gas-phase oxidative-addition pathway from Ru(CH2CHCH2)2 + CH3OH to RuH(CH2CHCH2)2(CH3O) | ωB97M-V//ωB97X-D3(BJ) | Eckart transmission coefficient for the highest-energy transition state at 100 °C 1.8 | Eckart transmission coefficient for the highest-energy transition state at 200 °C 1.4 | Eckart transmission coefficient for the highest-energy transition state at 300 °C 1.3 | Eckart transmission coefficient for the highest-energy transition state at 400 °C 1.2